Computed values

[DFT (r2SCAN)] La5PdGa4 (P4/mmm): ΔH_f = -0.6 eV per atom
[r2SCAN+U shifted to the HSE06 gap] NaCoCrF6 (P-31c): n_∞ = 1.49, high-frequency dielectric constant ε_∞ = 2.23, refractive index at 589 nm = 1.50, birefringence Δn at long wavelengths = 0.043, birefringence at a wavelength of 589 nm = 0.046, Abbe number (ν_d) = 61
[r2SCAN + SOC] K2Sc2ZrTe6 (C2/m): VB spin splitting = 0.00 meV, VB spin-splitting coefficient α = 0.00 eV Å, conduction-band spin splitting Δ_c = 0.00 meV, spin-splitting coefficient α_CB = 0.00 eV Å
[DFT (r2SCAN)] Ba2AgAu7 (P-4m2): theoretical density = 12 g/cm³
[DFT (r2SCAN)] Ge2ON2 (Cmc21): average QTAIM atomic volume of Ge = 8.5 Å^3, average QTAIM atomic volume of O = 18.6 Å^3, average QTAIM atomic volume of N = 16.5 Å^3
[DFT (r2SCAN)] MgVRh (I4/mmm): volume = 16 Å³ per atom
[DFT (r2SCAN)] Sr2MgZn4Ge3 (P-4m2): ΔH_f = -0.4 eV per atom
[r2SCAN+rVV10] Fr2NaTmCl6 (Fm-3m): ΔH_f = -2.5 eV per atom
[DFT (r2SCAN)] YMgGa4 (P-6m2): ΔH_f = -0.4 eV per atom
[DFT (r2SCAN)] Cu2Ag2Au7 (Imm2): ΔH_f = 0.0 eV per atom
[DFT (r2SCAN)] RhInSb (F-43m) (remark: metallic, and in good metals electrons carry most of the heat): ratio of bulk to shear moduli (K/G) = 3.68, longitudinal sound velocity = 4.18 km/s, transverse speed of sound = 1.87 km/s, average sound speed v_avg = 2.11 km/s, Debye temp. = 226 K, κ_ph,min = 0.57 W/m-K
[DFT (r2SCAN)] La2RhGa10 (I4/mmm): unscreened free-carrier plasma energy ħω_p = 3.61 eV, minimum Drude plasma frequency over polarization directions = 2.67 eV, position of the lowest plasmon resonance = 13.90 eV, plasmonic figure of merit −ε′/ε″ at 633 nm = 0.12, α_s (opaque sample) = 37 %, luminous transmittance T_lum for a 10 nm thin film = 16 %
[DFT (r2SCAN)] LaScAgZn (F-43m): volume = 24 Å³ per atom
[DFT (r2SCAN)] Pb2GeF8 (C2/m) (remark: elastically unstable): elastic constant C11 = 88.6 GPa, elastic constant C12 = 29.2 GPa, elastic constant C13 = 43.6 GPa, elastic constant C22 = 122 GPa, elastic constant C23 = 29.5 GPa, elastic constant C33 = 81.5 GPa
[DFT (r2SCAN)] HfNb2Mo (P4/mmm): interband part of Im ε(ω) at a photon energy of 3 eV = 19, interband part of Im ε(ω) at a photon energy of 5 eV = 17
[DFT (r2SCAN)] YIrSi (Pnma): Y-site V_zz = -2.92 ×10²¹ V/m², Y quadrupolar asymmetry parameter η_Q = 0.66, Si-site V_zz = 1.86 ×10²¹ V/m², Si quadrupolar asymmetry parameter η_Q = 0.12
[DFT (r2SCAN)] L12 FePd3 (Pm-3m) (remark: metallic, and in good metals electrons carry most of the heat): ratio of bulk to shear moduli (K/G) = 2.55, longitudinal sound velocity = 5.13 km/s, transverse speed of sound = 2.60 km/s, average sound speed v_avg = 2.92 km/s, Debye temp. = 357 K, κ_ph,min = 0.97 W/m-K
[r2SCAN+U] NaAlNpO5 (C2/c): Al–O nearest-neighbor distance = 1.76 Å, Np–O nearest-neighbor distance = 2.04 Å, Na–O nearest-neighbor distance = 2.31 Å
[r2SCAN+U] NiTi2O5 (C2/c): elastic constant C11 = 315 GPa, elastic constant C12 = 145 GPa, elastic constant C13 = 149 GPa, elastic constant C22 = 306 GPa, elastic constant C23 = 103 GPa, elastic constant C33 = 324 GPa
[DFT (r2SCAN)] Mg4IrZn (I4/mcm): width of the energy range where the principal components of Re ε differ in sign = 0.00 eV, avg. Im ε_inter for λ from 800 to 2500 nm = 27
[r2SCAN+rVV10] C8H16Au2N8Zn (C2/m): electron band mass = 0.46 m₀
[DFT (r2SCAN)] Pd5AlSn (P4/mmm): PDOS(E_F) of palladium 4d orbitals per eV per atom of Pd = 0.17, PDOS(E_F) of aluminum 3p orbitals per eV per atom of Al = 0.47, PDOS(E_F) of tin 5s orbitals per eV per atom of Sn = 0.11, PDOS(E_F) of tin 5p orbitals per eV per atom of Sn = 0.26
[DFT (r2SCAN)] LaFeGeN (P4/nmm): magnetisation μ_0M = 0.39 T, electron spin polarisation at ε_F = 15 %
[DFT (r2SCAN)] Sc3MgIr8 (P3m1): density of states at the Fermi energy including spin-orbit interaction = 0.54 per eV per atom, E_coh (SOC) = 6.15 eV per atom
[DFT (r2SCAN)] Sc3HfIn (P21/m): resistivity–mean free path product along the worst axis = 71.8 ×10⁻¹⁶ Ω m²
[DFT (r2SCAN)] BaMn2PN (Cmcm): ΔH_f = -0.8 eV per atom
[r2SCAN+rVV10] Fr2NaAlSb2 (Ibam): 3p orbital population per Al atom (occupied states) = 2.0, 5s orbital population per Sb atom (occupied states) = 1.6, occupied Sb 5s band centre relative to the VBM = -8.26 eV, 5p orbital population per Sb atom (occupied states) = 4.3, occupied Sb 5p band centre relative to the VBM = -1.31 eV
[DFT (r2SCAN)] Cs3Ba(PO4)2 (C2/m): ΔH_f = -2.5 eV per atom
[r2SCAN+rVV10] Al(OH)2Br·2H2O (C2/c): theoretical minimum direct energy gap = 5.46 eV
[DFT (r2SCAN)] La8RhIr3Au3 (R-3m): 5d orbital population per Ir atom (occupied states) = 8.0, normalized first moment of the occupied Ir 5d projected density of states about E_F = -2.60 eV, 5d orbital population per Au atom (occupied states) = 9.6, normalized first moment of the occupied Au 5d projected density of states about E_F = -5.03 eV
[DFT (r2SCAN)] cuspidine-type Sr4Si2O7F2: average QTAIM atomic volume of Sr = 17.2 Å^3, average QTAIM atomic volume of Si = 2.9 Å^3, average QTAIM atomic volume of O = 18.4 Å^3, average QTAIM atomic volume of F = 15.3 Å^3
[DFT (r2SCAN)] HfCrFeAl (F-43m): 5d orbital population per Hf atom (occupied states) = 3.3, occupied Hf 5d band centre relative to the VBM = -2.21 eV, 3d orbital population per Cr atom (occupied states) = 5.0, occupied Cr 3d band centre relative to the VBM = -2.31 eV, 3d orbital population per Fe atom (occupied states) = 7.0, occupied Fe 3d band centre relative to the VBM = -1.30 eV